First-principles data

[PBEsol on r2SCAN geometries] ruthenium monosilicide (RuSi) (space group #221), Mo diffusion via vacancies, substituting for Ru, as a complex with a vacant Ru site (remark: the same calculation in r2SCAN missed its lab check; may not be converged with the cell's size; an upper bound): Ea for diffusion at constant cv = 3.71 eV
[DFT-r2SCAN] a-GaZnO (Ga:Zn = 5:1), Ga atom (bonded to 5 O; 2.48 Å from the defect) at an O vacancy holding two H (charge +2; as one H on metal and a hydroxyl; the missing O was bonded to 3 Ga; nearest metals Ga at 1.9 Å, Ga at 2.0 Å, Ga at 2.1 Å, Zn at 3.0 Å and Ga at 3.1 Å) (remark: such values missed their lab check; a learned potential made the glass): C_Q(⁷¹Ga) = 14.9 MHz, electric field gradient asymmetry parameter = 0.62
[r2SCAN ΔSCF on r2SCAN+rVV10 geometries] AlN(0001) with 75% F coverage relative to the top-layer Al sites, surface Al atom (bonded to 3 N, and to C of the adsorbate; 1.7 Å below the adsorbate-free surface's top heavy atom; Al-N 1.88 Å, Al-adsorbate C 2.13 Å) beside intact adsorbed GaMe3, coverage 1.00 × 10¹⁴ cm⁻² (remark: its lab check passed, but had no case like this; the slab has an unscreened polarization field; the slab's own field lowers the top's lines by roughly 0.55 eV against the substrate's; its calibration, in a metal, may not carry over; at best metastable, as a reacted form is lower; a bond of the surface opens): binding energy Eb of the aluminum 2p3/2 level with respect to the vacuum level of the surface without adsorbates (calibrated to one measured line) = 80.40 eV
[r2SCAN+rVV10] vdW bilayer of GaSe with zero twist angle and AbbA BccB stacking, compressive normal stress of 4 GPa across the layers, letters run bottom to top, capital letters denote anions (remark: not checked against measurements): vertical distance between the nearest atomic planes of adjacent layers = 2.842 angstrom, change in electrostatic potential from the bottom vacuum to the top vacuum = -44.2 mV, rigid-layer shear (C) mode frequency = 23.7 cm^-1, rigid-layer LBM frequency = 44.3 cm^-1, electrostatic potential offset Δφ of the upper layer relative to the lower (averaged over atomic positions) = -45.6 mV, electron transfer from the bottom layer to the top layer = 1.96 ×10¹² cm⁻²
[DD-PBE0 on r2SCAN geometries] interstitially incorporated Ta in amorphous Si3N4, charge q = +4, EF − E_VBM = Eg/2, mean of the per-cell minimum-energy sites (remark: not checked against measurements; a learned potential made the glass; the guest binds to a flaw of the glass in some cells): solution energy relative to a free Ta atom = -3.20 eV
[ωB97M-V with measured sublimation enthalpies and rev-vdW-DF2's formation energy of the solid] reaction Ni(dmap)2(g) + 5/3 Al(CH3)3(g) → NiAl(s) + 2/3 AlH2(dmap)(g) + 4/3 CH3N(CH3)CH2C(CH3)O(g) + 5 CH3(g), dmap: 1-dimethylamino-2-propoxide (remark: this method missed its lab check): ΔHr at 298 K = 7.01 eV
[LAK on r2SCAN geometries] amorphous In-Ga-Zn-O (In:Ga:Zn = 3:1:2), O atom (bonded to 1 In, 1 Ga and 1 Zn; to 2 In, 1 Ga and 1 Zn without the defect; 3.61 Å from the defect) at an O vacancy (charge +2; the missing O was bonded to 2 In and 1 Zn; nearest metals Zn at 2.2 Å, In at 2.3 Å, In at 2.4 Å, Zn at 2.7 Å and In at 3.0 Å) (remark: such values missed their lab check; a learned potential made the glass; includes a lasting rearrangement of the glass): ¹⁷O quadrupolar coupling constant C_Q = 5.30 MHz
[DFT-r2SCAN] substitutional Mn on Sc sites at the Al3Sc(111)/TiN(111) interface (N-terminated TiN), interfacial solute density of one atom per 0.87 nm², 1:4 surface cells in coincidence at 0°, TiN side strained by -3.4% and -3.4% (remark: this method missed its lab check; an idealized interface, with no sites tried inside the TiN; the conductor would break within itself first): effect of solute on work of separation, per solute atom, Rice-Wang (positive = cohesion-enhancing, negative = embrittling), Al3Sc-side fracture surface carrying the solute = -0.27 eV, areal change in work of separation caused by the solute (negative if embrittling), solute on the Al3Sc fracture surface = -0.05 J/m2
[r2SCAN+rVV10//rev-vdW-DF2] Cl loss from adsorbed AlCl3 to give AlCl2* and Cl* on the Al/Sc termination of Al3Sc(111) after preadsorption of 5.2 I atoms nm⁻², 1.16 nm² surface supercell (remark: the same calculation in rev-vdW-DF2 missed its lab check on clean surfaces' barriers; the saddle has no imaginary mode on a rigid slab; the layer rearranges into a higher form than its reference, and a lower one may exist; it binds differently on the clean surface): transition-state energy relative to that on the clean surface, both referenced to the gas phase = 1.09 eV
[r2SCAN+rVV10] uncovered (111) face of copper, surface Cu atom (bonded to 9 Cu, and to O of the adsorbate; 0.1 Å above the adsorbate-free surface's top heavy atom; one of 4 alike) beside intact adsorbed Sn(OMe)4, coverage 1.14 × 10¹⁴ cm⁻² (remark: partly dissociated, with a bond stretched by over 18%): length of the shortest copper–copper bond = 2.49 angstrom, Cu-Cu bond length (max) = 2.67 angstrom, surface–adsorbate Cu–O bond length = 2.08 angstrom
[r2SCAN+rVV10//rev-vdW-DF2] dissociation of adsorbed HI into adsorbed H and I on Si-terminated NbSi2(10-12) precovered with 9.8 Si per nm², 1.53 nm² surface supercell (remark: the same calculation in rev-vdW-DF2 missed its lab check on clean surfaces' barriers; no saddle, as the path falls straight to the products; the top lies below the separated reactants or products): maximum energy along the proposed path relative to the separately adsorbed products = 1.81 eV, energy of the highest point on the proposed path relative to the gas-phase reactant = -0.43 eV
[HSE06 on r2SCAN geometries] amorphous In-Ga-Zn oxide (In:Ga:Zn = 4:1:1), In atom (bonded to 5 O and 1 H; to 6 O without the defect; 1.84 Å from the defect) at an O vacancy with one H 4.2 Å away (charge -1; as H on metal; the missing O was bonded to 1 In and 2 Ga; the metals nearest to the vacant site are Zn at 1.7 Å, In at 1.8 Å, In at 2.3 Å, In at 2.4 Å and Ga at 3.5 Å) (remark: such values missed their lab check, which had only other elements; a learned potential made the glass; metals trap two of the electrons, and in HSE06 such forms are almost never as stable as charge +1): ¹¹⁵In nuclear quadrupole coupling constant (C_Q) = -59 MHz